Calculated properties

* HfNbO₈Zr₂ in #82, -3% strain applied along the [001] axis: DFT-PBE a-axis length 5.118 angstrom, lattice parameter c 10.17 angstrom, ρ_calc 7.251 g cm⁻³, average nearest-neighbour interatomic distance 2.044 angstrom, minimum distance from Nb to its nearest neighbors 1.987 angstrom, maximum first-shell Nb–neighbour separation r_max 1.987 angstrom